Calculated properties

Within DFT-r2SCAN, Sr3Hf2SnO9 (P4/mmm) (at 2.5 GPa) is found to have a calculated direct band gap of 4.307 eV. Se3Cl2 (P21/c) ([100] axis strained uniaxially by +2.4%) was studied in SCAN (remark: doubtful), where its directionally averaged hole effective mass (harmonic mean) equals 1.212 m0. Sr2RuTaO6 (P4/mmm) (-0.8% biaxial strain parallel to (001)) was studied in DFT-PBEsol, where its density of states N(E) averaged over approximately EF ± 0.2 eV equals 0.292 states/eV per atom, its DOS spin polarization near EF equals -17.29 %, its largest local spin magnetic moment μ_spin equals 0.712 μ_B, its energy relative to the unstrained structure equals 2.589 meV atom⁻¹ and its mean in-plane normal stress in the tension-positive convention equals -3.901 GPa. Within DFT (LDA), a 2D form of ZrSnS4 (under an in-plane biaxial strain of -0.5%) is found to have a VBM depth below vacuum of 6.6 eV. ordered Sc0.5In0.5N (P4/mmm) (+1% strain along [110], no Poisson relaxation) was studied in LAK (remark: doubtful), where its directionally averaged hole effective mass (harmonic mean) equals 0.626 m0. Within DFT-PBEsol, LaAlGe (I41md) ([110] axis strained uniaxially by +1.5%) is found to have a density of states N(E) averaged over approximately EF ± 0.2 eV of 0.244 states/eV per atom. NbAl2 (I4/mmm) (at 6 GPa) was studied in PW91, where its calculated Eg equals 0.0 eV. ZrWN2 (R-3m) (on the lattice of ZrTiN2) was studied in DFT-PBEsol, where its calculated Eg equals 0.0 eV.